HSE06 hybrid DFT gives a neutral Ga monovacancy (V_Ga) (site 2 of 2) in Ga2HgS2Se2 (space group C2) (supercell size: 35 atoms) a calculated gap between filled and empty levels of 1.181 eV, a net spin moment of the cell of 1 μB and a largest spin moment on one atom of 0.334 μB.

HSE06 hybrid DFT gives a substitutional Bi impurity at the Cd site (Bi_Cd) in wurtzite-stannite CdCu2SiS4 (substitution level 1/4) a calculated widest gap near the Fermi level of 1.189 eV, a calculated gap between filled and empty levels of 1.189 eV, a net spin moment of the cell of 1 μB and a largest spin moment on one atom of 0.399 μB. Measurements on undoped CdCu2SiS4 (orthorhombic, Pmn21) find a band gap of 2.45 eV.

HSEsol predicts that NaRbCsAs (space group P63mc) has an electron effective mass of 0.15 m_e.

mBEEF predicts that Cu substituting for Hf in cubic Hf3N4 (space group I-43d) (1 in 12) has a calculated widest gap near the Fermi level of 0.975 eV and a calculated gap between filled and empty levels of 0.000 eV. Experiment gives undoped Hf3N4 (cubic (c-Hf3N4), I-43d) a band gap of 1.8 eV.

DFT (PBEsol) predicts that a neutral Zn vacancy (site 1 of 5) in TiAg3Zn12 (space group P4/mmm) (32-atom cell, from the pure elements) has a formation energy of 1.68 eV.

HSE06 hybrid DFT gives Bi substituting for Pb (site 1 of 2) in SrCaPb2Te4 (space group P2/m) (1 in 8) a substitution energy of 1.65 eV.

bond-order (force field) predicts that Zn3Cd5Te8 (space group P1) (remark: doubtful: it relaxed to a cell whose proportions differ from the given one's by over 8%) has a transverse speed of sound in a polycrystal of 1.171 km/s and an elastic Debye temperature of 116.1 K.

vdW-DF3-opt1 predicts that AuPt (100) (space group Cmmm) (thickness t = 9.7 Å) has a work function of 5.27 eV.

vdW-DF predicts that the (11-20) surface of Pt3Cu4 (space group R3m) (6.7 Å film) has a density of states within about 0.2 eV of the Fermi level of 0.749 states/eV per atom.

PBEsol+SOC gives MnMgC2O6 (space group R-3) a largest spin moment on one atom of 4.505 μB and a largest orbital moment on one atom, in size of 0.000 μB.

r2SCAN0 predicts that a neutral I monovacancy (V_I) (next to 2 Ca and 1 Cd) in CdCa2I6 (space group C2/m) (supercell size: 27 atoms) (remark: doubtful) has a calculated widest gap near the Fermi level of 1.839 eV.

r2SCAN meta-GGA predicts that the (111) surface of Mg3Ga (space group Pm-3m) (5.0 Å film) has a surface energy of 0.63 J/m2.